DFT results

crystal & space group & case & functional & result \\
\hline
Li5AlS4 & P21/m & - & r2SCAN meta-GGA & crystallographic density D$_{x}$ 1.89 g/cc; energy relative to competing phases 6 meV atom⁻¹; E$_{coh}$ 3.82 eV per atom \\
Na$_{4}$O$_{5}$Te & #2 & - & r2SCAN meta-GGA & crystallographic density D$_{x}$ 4.10 g/cc; energy relative to competing phases -80 meV atom⁻¹; E$_{coh}$ 3.78 eV per atom \\
N$_{3}$SO$_{2}$F (fluorosulfuryl azide) & #9 & - & r2SCAN+D4 & net spin moment 0.00 μB per atom \\
Ba$_{2}$O$_{6}$ReTi & #186 & - & r2SCAN meta-GGA & mean atomic volume 13.8 A^3/atom \\
InKMn$_{2}$Te$_{4}$ & #121 & - & r2SCAN+rVV10 & largest atomic magnetic moment 4.39 μ_B; μ_0M_s 0.00 T; energy of the lowest non-ferromagnetic order relative to the ferromagnetic state -38 meV per magnetic atom \\
Ce$_{3}$Ge$_{2}$N$_{3}$Ni$_{2}$ & #139 & - & r2SCAN meta-GGA & net spin moment 0.00 μB per atom \\
Br$_{6}$CrMn & #43 & - & r2SCAN+U & largest atomic magnetic moment 4.08 μ_B; μ_0M_s 0.36 T; energy of the lowest non-ferromagnetic order relative to the ferromagnetic state 4 meV per magnetic atom \\
Cu$_{10}$S$_{13}$Te$_{4}$ & #8 & - & r2SCAN meta-GGA & crystallographic density D$_{x}$ 4.76 g/cc; E$_{coh}$ 3.40 eV per atom \\
monoclinic KTiCl3 & C2/c & - & r2SCAN+U+rVV10 & ΔH$_{f}$ -2.04 eV per atom \\
B$_{2}$Be$_{3}$N$_{2}$O$_{3}$ & #36 & - & GGA-PBE & elastic shear modulus 218 GPa; Young's modulus of elasticity 513 GPa \\
AlB2-type chromium diboride & #191 & - & GGA-PBE & net spin moment 0.00 μB per atom \\
Al$_{9}$BaCo$_{2}$ & #191 & double counting: fixed, kelvin: 600 & PBEsol+DMFT at 600 K with a fixed double counting & smaller of the magnetic-ion shares of the valence and conduction band edge states in DMFT, taken as 0 when no gap exists or a wide band sets it 0.0 % \\